DFT results

polar Pca2₁ phase of ZrO<sub>2</sub> with 9.38 cat.% Cd and compensating vacancies on 4.69% of O sites, zero stress, single Zr<sub>29</sub>Cd<sub>3</sub>O<sub>61</sub> SQS, single domain, axis 1 ∥ long axis, axis 3 ∥ P (fluorite reference) | DFT (PBEsol) (remark: not checked against measurements; the polar phase is strongly distorted) | d<sub>33</sub> 1.8 pm/V | d<sub>31</sub> 6.6 pm/V | d<sub>32</sub> -5.2 pm/V | d<sub>15</sub> 9.4 pm/V | d<sub>24</sub> 15.0 pm/V | d<sub>33</sub>,f of a substrate-clamped film along the c axis 1.77 pm/V
wurtzite AlN with 16.7% La on the cation sublattice, the La atoms occupying only every other basal plane, variable-cell relaxation to zero stress, Al<sub>40</sub>La<sub>8</sub>N<sub>48</sub> supercell, single-domain state | HSE06 hybrid DFT (remark: the same calculation in r2SCAN+rVV10 missed its lab check) | d<sub>33</sub> 5.2 pm/V | d<sub>31</sub> -2.5 pm/V | d<sub>15</sub> -8.1 pm/V | d<sub>33</sub>,f of a substrate-clamped film along the c axis 3.57 pm/V
La-substituted wurtzite ZnO (cation-site fraction 12.5%) with compensating cation vacancies (cation-site fraction 6.25%), zero stress, single Zn<sub>39</sub>La<sub>6</sub>O<sub>48</sub> SQS, monodomain state | HSE06 hybrid DFT (remark: the same calculation in r2SCAN+rVV10 missed its lab check; uncertain, as one strain is very soft) | d<sub>33</sub> 12.5 pm/V | d<sub>31</sub> -5.9 pm/V | d<sub>15</sub> -12.7 pm/V
w-Al<sub>0.75</sub>Sc<sub>0.25</sub>N:(Ca,O) with Ca substituting 4.17% of cations and O substituting 4.17% of anions, zero stress, single Al<sub>34</sub>Sc<sub>12</sub>Ca<sub>2</sub>N<sub>46</sub>O<sub>2</sub> SQS, monodomain state | DFT (PBEsol) (remark: the same calculation in r2SCAN+rVV10 missed its lab check) | d<sub>33</sub> 20.1 pm/V | d<sub>31</sub> -7.4 pm/V | d<sub>15</sub> -3.2 pm/V | d<sub>33</sub>,f of a substrate-clamped film along the c axis 11.30 pm/V